DFT results

orthorhombic GaAl₂As₃ (Cmc2₁); r²SCAN+D3(BJ)-ATM; directionally averaged hole effective mass (harmonic mean): 0.272 m_e
GeSi7 (I-42m), +1% biaxial strain in the (001) plane; PBEsol; V/N: 20.6 A^3/atom